Crystal	Space group	measured	Theory	Result
LuLiTe₂	P3m1, trigonal	-	r2SCAN+rVV10	density 6.09 g/cm³; energy above competing phases 37 meV/atom; cohesive energy 4.22 eV/atom
gamma-CuBr	F4̄3m, cubic	density = 5.17 g/cm³ (zincblende), cohesive energy = 557 kJ/mol (heats of formation)	DFT (r2SCAN)	density 5.27 g/cm³; energy above competing phases 48 meV/atom; cohesive energy 2.94 eV/atom
Na₃Al₃B₄O₁₂	I4̄3d, cubic	-	DFT (r2SCAN)	density 2.07 g/cm³; energy above competing phases 32 meV/atom; cohesive energy 6.06 eV/atom
TiGeSb	P4/nmm, tetragonal	-	DFT (r2SCAN)	density 7.13 g/cm³; energy above competing phases -3 meV/atom; cohesive energy 4.15 eV/atom; states at Fermi level 0.41 per eV per atom
KGeClF2	P21/m	-	r2SCAN+rVV10	density 2.91 g/cm³; energy above competing phases 66 meV/atom; cohesive energy 3.89 eV/atom
Al₂TiSi	I4̄m2, tetragonal	-	DFT (PBEsol)	density 3.71 g/cm³; states at Fermi level 0.26 per eV per atom
NbSeS	Pm	-	DFT (r2SCAN)	density 5.11 g/cm³; energy above competing phases 2 meV/atom; cohesive energy 5.08 eV/atom
Ir₂LuB₂	I4/mmm, tetragonal	-	DFT (PBEsol)	density 15.15 g/cm³; states at Fermi level 0.34 per eV per atom
Heusler SnPd₂Sc	-	-	DFT (r2SCAN)	density 8.94 g/cm³; energy above competing phases -36 meV/atom; cohesive energy 4.76 eV/atom; states at Fermi level 0.42 per eV per atom
Na₂RbB₃O₆	C2/c, monoclinic	-	DFT (r2SCAN)	density 2.77 g/cm³; energy above competing phases 33 meV/atom; cohesive energy 5.61 eV/atom
YbSiF6	R-3	-	DFT (r2SCAN)	density 4.84 g/cm³; cohesive energy 5.17 eV/atom
MoHgO₄	P2/c, monoclinic	-	r2SCAN+D4	density 7.74 g/cm³
Zn₃Lu₂P₄	P6₃/mmc, hexagonal	-	DFT (r2SCAN)	density 6.40 g/cm³; energy above competing phases 2 meV/atom; cohesive energy 3.91 eV/atom
Y₂La₃Si₃	P6₃/mcm, hexagonal	-	DFT (r2SCAN)	density 5.06 g/cm³; energy above competing phases 41 meV/atom; cohesive energy 4.94 eV/atom; states at Fermi level 0.61 per eV per atom
TaAgO₃	R3̄c, rhombohedral	TaAgO3 (perovskite type): density = 9.244 g/cm³ (X-ray cell volume)	DFT (r2SCAN)	density 9.23 g/cm³; energy above competing phases -1 meV/atom; cohesive energy 6.10 eV/atom
Cs2TeSe2	Immm	-	DFT (r2SCAN)	density 4.86 g/cm³; energy above competing phases 34 meV/atom; cohesive energy 2.73 eV/atom